Calculated properties

formula & space group & case & theory & remark & result \\
\hline
Re adatom on Hf(0001) & - & - & transition-state theory on RPBE with PBEsol's prefactor & the same calculation in r2SCAN+rVV10 missed its lab check on barriers; the slab's magnetism may be an artefact & single-path hopping rate in the most favorable direction at 25 °C 1e+09 s⁻¹; single-path hopping rate in the most favorable direction at 100 °C 4.8e+09 s⁻¹; single-path hopping rate in the most favorable direction at 250 °C 2.9e+10 s⁻¹; single-path hopping rate in the most favorable direction at 400 °C 7.9e+10 s⁻¹ \\
amorphous GaZnO_x (Ga/Zn = 1/1) & - & Zn atom (with a share of the trapped electrons; neighbours O at 1.97, 2.03 and 2.09 Å; nearest metal Ga at 2.43 Å; 1.87 Å from the defect) at an O vacancy with one H 2.8 Å away (charge -1; as H on metal; the missing O was bonded to 2 Ga and 1 Zn; the metals nearest to the vacant site are Ga at 1.5 Å, Zn at 1.9 Å, Ga at 2.1 Å, Zn at 3.3 Å and Ga at 3.4 Å) & HSE06 on r²SCAN geometries & such values missed their lab check; a learned potential made the glass; metals trap two of the electrons & ⁶⁷Zn quadrupole coupling constant (C_Q) -22.8 MHz; asymmetry parameter of the nuclear quadrupole interaction 0.80 \\
fluorinated ($\bar{1}$11) facet of m-ZrO$_{2}$ carrying 18.0 F per square nanometre & - & reaction ZrCl2* + 2 F* → Zr vacancy + ZrF2Cl2(g) at a top Zr atom (originally bonded to 6 F; already out on the surface, 6.4 Å from its lattice site), 1.33 nm² supercell with the surface rebuilt & r²SCAN+rVV10 & not checked against measurements; the surface has many rebuilt forms, and lower ones may exist; the surface is metastable, as it has a lower form & desorption energy of the etching product 2.45 eV \\
substitutional Ni at the Σ5(310)[001] symmetric tilt grain boundary in fcc Cu & - & 0 K tensile test normal to the GB at fixed cross section, one Ni solute per 0.20 nm² of GB, bicrystal model with 40 sites, 3.6 Å smallest width and 12 Å GB spacing, elongation relative to the clean bicrystal, tension positive & r²SCAN & the boundary hardly binds this guest, so it's unlikely to reach this coverage; not fully relaxed & stress along the loading direction at 15.75% strain 11.1 GPa; stress along the loading direction at 16.5% strain 10.3 GPa; stress along the loading direction at 18% strain 10.4 GPa \\
the aqueous cleavage of the Si-O bond of SiH(GeH3)2-OH (a cluster model of SiGe) by acid hydrolysis with H3O⁺ & - & 3 further explicit waters, etchant at 1 mol/L, associative path & PBE0-D3(BJ)/SMD//B3LYP-D4 & this method missed its lab check; the change with temperature is unreliable; probably too high, as the hydronium must stay beside the bond & base-10 logarithm of the per-bond Eyring rate in s⁻¹ at 80 °C and an etchant concentration of 1 mol L⁻¹ 3.0; base-10 logarithm of the per-bond Eyring rate in s⁻¹ at 160 °C and an etchant concentration of 1 mol L⁻¹ 3.1 \\
pristine (0001) facet of h-La$_{2}$O$_{3}$ & - & etch step HBr(g) → Br (on 2 La) + H (on 1 O), with the surface's La-O formed (HBr splitting its H-Br bond, starting over La and O), surface area of 1.20 nm² per cell & rev-vdW-DF2//r²SCAN+rVV10 & not checked against measurements & adsorption energy of the reactant in the initial state, negative when bound -0.27 eV; reaction energy from the separated reactants to the product -1.82 eV \\
h-BN & - & N–H defect pair (N$_{\mathrm{B}}$–H$_{\mathrm{i}}$), at the measured lattice, charge +1, atom: B with 3 N at 1.43 to 1.47 Å, 2.5 Å from the defect & PBEsol ΔSCF on r²SCAN geometries & such values missed their lab check, which had only other elements & ΔBE(B 1s) vs. defect-free bulk 1.32 eV \\
cubic CdTe & F$\bar{4}$3m & under isotropic tensile stress & r²SCAN & - & hydrostatic stress σ$_{h}$ (tension positive) at 0.8% average linear strain 0.91 GPa; hydrostatic stress σ$_{h}$ (tension positive) at 2% average linear strain 2.09 GPa; hydrostatic stress σ$_{h}$ (tension positive) at 4% average linear strain 3.62 GPa; hydrostatic stress σ$_{h}$ (tension positive) at 6% average linear strain 4.70 GPa; hydrostatic stress σ$_{h}$ (tension positive) at 8% average linear strain 5.44 GPa; hydrostatic stress σ$_{h}$ (tension positive) at 10% average linear strain 5.91 GPa \\
Ag on Ti's site in amorphous Ru50Ti50 & - & mean over sites & RPBE on r²SCAN geometries & not checked against measurements; a learned potential made the glass; only 1 site gave a value; sites were chosen for an easy hop of the host's atom & vacancy binding energy, E$_{b}$, with a neighbouring Ti vacancy (positive if attractive) 0.13 eV; ΔE‡ for the hop into a neighboring Ti vacancy 0.56 eV \\
tetragonal Ti$_{2}$CN & I4$_{1}$/amd & vacancy-mediated migration of In, ordered compound, not a random alloy, X_Ti–V_Ti pair (X = migrating atom) & RPBE on r²SCAN geometries & the same calculation in r2SCAN missed its lab check & Q at fixed vacancy concentration 3.81 eV \\
bilayer of GaSe-type GaInS2 (S-Ga-In-S from the bottom) on GaSe in AbbA CaaC stacking & - & stacking sequence read from the bottom up, capital letters denote anions, lattice-matched by strain & optB86b-vdW & not checked against measurements & potential step (top vacuum minus bottom vacuum) -347.8 mV; in-plane rigid-layer mode frequency 14.2 cm⁻¹; rigid-layer breathing mode frequency 26.2 cm⁻¹ \\
LaCl3(10-10) & - & ligand transfer Cl* + Sn(acac)2 → acac* + SnCl(acac), which hands acac to a top La atom (originally bonded to 8 Cl), 1.96 nm² cell & RPBE//r²SCAN+rVV10 & not checked against measurements & adsorption energy of the reactant in the initial state, negative when bound 0.33 eV; net reaction energy including product desorption, relative to the separated reactants -0.41 eV; energy of the adsorbed product state with respect to the separated reactants -0.39 eV; desorption energy of the gaseous reaction product -0.02 eV \\